{"formula": "CaPd2As2", "sg": "I4/mmm, tetragonal", "xc": "r2SCAN", "ρ_calc [g/cm³]": 7.06, "energy relative to competing phases [meV/atom]": 15, "atomization energy per atom [eV atom⁻¹]": 4.00, "electronic DOS g(E_F) [per eV per atom]": 0.35}
{"formula": "Sc2CoCu", "sg": "P4/mmm, tetragonal", "xc": "r²SCAN+rVV10", "ρ_calc [g/cm³]": 5.47, "atomization energy per atom [eV atom⁻¹]": 4.68, "electronic DOS g(E_F) [per eV per atom]": 0.509}
{"formula": "K2OsONI5", "sg": "Pnma, orthorhombic", "xc": "r²SCAN+rVV10", "ρ_calc [g/cm³]": 4.74, "energy relative to competing phases [meV/atom]": 69, "atomization energy per atom [eV atom⁻¹]": 3.32}
{"formula": "Cs2Na3(CN2)2(N3)", "sg": "P1", "xc": "r2SCAN", "ρ_calc [g/cm³]": 3.03, "energy relative to competing phases [meV/atom]": 45, "atomization energy per atom [eV atom⁻¹]": 4.23}
{"formula": "BaAuPb", "sg": "P-6m2, hexagonal", "xc": "LDA", "ρ_calc [g/cm³]": 10.36, "electronic DOS g(E_F) [per eV per atom]": 0.33}
{"formula": "Ba2CdZnO4", "sg": "Cm, monoclinic", "xc": "r2SCAN", "ρ_calc [g/cm³]": 6.46, "energy relative to competing phases [meV/atom]": 47, "atomization energy per atom [eV atom⁻¹]": 4.36}
{"formula": "KMo3Se9", "sg": "P1", "xc": "r²SCAN+rVV10", "ρ_calc [g/cm³]": 5.46, "energy relative to competing phases [meV/atom]": 62, "atomization energy per atom [eV atom⁻¹]": 3.97, "electronic DOS g(E_F) [per eV per atom]": 0.08}
{"formula": "Dy3Sc2S6", "sg": "C2/m, monoclinic", "xc": "PBEsol", "ρ_calc [g/cm³]": 5.66, "electronic DOS g(E_F) [per eV per atom]": 0.39}
{"formula": "K2Nb2WO9", "sg": "P3m1", "xc": "r2SCAN", "ρ_calc [g/cm³]": 5.27, "energy relative to competing phases [meV/atom]": 30, "atomization energy per atom [eV atom⁻¹]": 6.07}
{"formula": "Pd2CdZn", "sg": "I4/mmm, tetragonal", "xc": "r2SCAN", "ρ_calc [g/cm³]": 10.47, "energy relative to competing phases [meV/atom]": 50, "atomization energy per atom [eV atom⁻¹]": 3.17, "electronic DOS g(E_F) [per eV per atom]": 0.21}
{"formula": "CaCdB8O14", "sg": "Pm, monoclinic", "xc": "r2SCAN", "ρ_calc [g/cm³]": 3.97, "energy relative to competing phases [meV/atom]": 23, "atomization energy per atom [eV atom⁻¹]": 6.44}
{"formula": "Sc2ZrO5", "sg": "P-1, triclinic", "xc": "LDA", "ρ_calc [g/cm³]": 4.83}